Simulation summary

β-Si3N4(0001) with 6.0 NH2 and 6.0 NH per nm², reaction N-Zr(NEtMe)3* + N2H4 → N-Zr(NEtMe)2(NHNH2)* + HNEtMe (co-reactant's ligand exchange; following N-H* + Zr(NEtMe)4 → N-Zr(NEtMe)3* + HNEtMe; the grafted Zr is bonded to one NH and one NH2 of the surface), 1.50 nm² cell by r2SCAN+rVV10 (remark: charges from the smooth valence density) => Bader charge of the reacting Zr atom at the transition state 2.46 e, Bader charge of the reacting H atom at the transition state 0.47 e